Calculated properties

1. Cu2GaBS4 in I-4: DD-RSH-CAM with spin-orbit coupling calculated excess of the smallest direct bandgap over the fundamental bandgap at the DD-RSH-CAM level 0.00 eV
2. Bi2GeO5 in Cmc21, no. 36: DD-RSH-CAM with spin-orbit coupling calculated excess of the smallest direct bandgap over the fundamental bandgap at the DD-RSH-CAM level 0.08 eV
3. YScSe3 in Pnma, no. 62: DD-RSH-CAM with spin-orbit coupling calculated excess of the smallest direct bandgap over the fundamental bandgap at the DD-RSH-CAM level 0.27 eV
4. HfZrO4 in P21/c: DD-RSH-CAM with spin-orbit coupling calculated excess of the smallest direct bandgap over the fundamental bandgap at the DD-RSH-CAM level 0.00 eV
5. Bi3TaO7 in P-1, no. 2: DD-RSH-CAM with spin-orbit coupling calculated excess of the smallest direct bandgap over the fundamental bandgap at the DD-RSH-CAM level 0.12 eV
6. HfS2 in P-3m1, no. 164: DD-RSH-CAM with spin-orbit coupling calculated excess of the smallest direct bandgap over the fundamental bandgap at the DD-RSH-CAM level 0.87 eV
7. Cs2LiAl3F12 in R-3m, no. 166: DD-RSH-CAM with spin-orbit coupling calculated excess of the smallest direct bandgap over the fundamental bandgap at the DD-RSH-CAM level 0.00 eV
8. Cs2TeS2 in Cmc21: DD-RSH-CAM with spin-orbit coupling calculated excess of the smallest direct bandgap over the fundamental bandgap at the DD-RSH-CAM level 0.03 eV
9. SnNb2O6 in C2/c, no. 15: DD-RSH-CAM with spin-orbit coupling calculated excess of the smallest direct bandgap over the fundamental bandgap at the DD-RSH-CAM level 0.15 eV
10. SrGa2S4 in Cccm, no. 66: DD-RSH-CAM with spin-orbit coupling calculated excess of the smallest direct bandgap over the fundamental bandgap at the DD-RSH-CAM level 0.10 eV
11. ordered Ga0.5Al0.5Sb in R3m, no. 160: DD-RSH-CAM with spin-orbit coupling calculated excess of the smallest direct bandgap over the fundamental bandgap at the DD-RSH-CAM level 0.00 eV
12. Y2SO6 in P212121, no. 19: DD-RSH-CAM with spin-orbit coupling calculated excess of the smallest direct bandgap over the fundamental bandgap at the DD-RSH-CAM level 0.01 eV
13. Ga2TeSe2 in I41md, no. 109: DD-RSH-CAM with spin-orbit coupling calculated excess of the smallest direct bandgap over the fundamental bandgap at the DD-RSH-CAM level 0.04 eV
14. CdGeAsP in I212121: DD-RSH-CAM with spin-orbit coupling calculated excess of the smallest direct bandgap over the fundamental bandgap at the DD-RSH-CAM level 0.00 eV
15. GaAl2N3 in Cm: DD-RSH-CAM with spin-orbit coupling calculated excess of the smallest direct bandgap over the fundamental bandgap at the DD-RSH-CAM level 0.00 eV
16. Cd2SnSe4 in I-4: DD-RSH-CAM with spin-orbit coupling calculated excess of the smallest direct bandgap over the fundamental bandgap at the DD-RSH-CAM level 0.00 eV